First-principles data

Task: estimate the MACE-MPA-0 (machine-learned potential) result for Sc4Ir2Si [R-3m].
Answer: G_VRH 30.49 GPa, aggregate Young's modulus Y (VRH) 83.45 GPa, elastic tensor component C11 143.8 GPa, elastic tensor component C12 101.9 GPa, elastic tensor component C13 86.52 GPa and elastic tensor component C33 124.1 GPa

Q: What does r²SCAN+SOC give for the Y6C2PS3(010) surface [C2/m] (11.3 Å thin film)?
A: The electron work function is 2.21 eV.

Task: estimate the LDA result for a neutral vacant astatine site (VAt) (next to 3 K and 3 Rb) in Rb2KAt3 [P-3m1] (24-atom simulation cell, with respect to the elemental phases) (remark: doubtful: it includes the strain energy of another functional's geometry).
Answer: formation energy E_f 3.41 eV

Task: estimate the PBEsol result for a gallium-for-germanium substitution (GaGe) (site 4 of 6) in ordered Ge0.75Si0.25 [P21/m] (1 in every 24 substituted).
Answer: calculated energy gap between occupied and unoccupied states 0.000 eV

Task: estimate the r2SCAN result for Y3CuZn2 [P4/mmm].
Answer: formation energy -0.35 eV per atom

Task: estimate the HSEsol+SOC result for the PbAl2TiO6(001) surface [C2/c] (5.5 Å thin film).
Answer: ionization potential (IP) 6.98 eV

Q: What does r2SCAN give for neutral zinc on the gold site (ZnAu) (14-fold site) in Mg3Sc2Au2Zn [P-4m2] (32 atoms/cell)?
A: The near-Fermi-level density of states (DOS, window half-width ≈ 0.4 eV) is 0.434 states/eV per atom.

Task: estimate the PET-MAD-S 1.6 (machine-learned potential) result for the LaRhGa(10-10) surface [P-62m] (12.3 Å thin film).
Answer: E_surf 1.09 J/m^2